Calculated properties

Compound & Symmetry & Case & Functional & Remark & Surface energy [J m⁻²] \\
\hline
LiAl$_{5}$Sb$_{4}$Te$_{2}$ & C2, no. 5 & (13$\bar{1}$) face & r2SCAN+rVV10 & may be polar & 0.67 \\